| crystal | system | functional | remark | initial-state oxygen 1s core-electron binding energy minus its mean value in the film without defects [eV] | initial-state O 1s core-level binding energy shift relative to the same atom in the defect-free structure [eV] |
|---|---|---|---|---|---|
| InGaZnO4 (amorphous, quench rate = 3 K/ps) | O atom (bonded to 2 In, 1 Ga and 1 Zn; 3.96 Å from the defect) at an O vacancy holding one H (charge +1; as H on metal; the missing O was bonded to 3 In and 1 Zn; nearest metals Zn at 2.0 Å, In at 2.0 Å, In at 2.7 Å, In at 3.1 Å and Ga at 3.3 Å) | r2SCAN meta-GGA | not checked against measurements; a learned potential made the glass; without the cell's charged background, about 0.2 eV higher per unit of positive charge; with the core hole its sign may differ | 0.24 | -0.04 |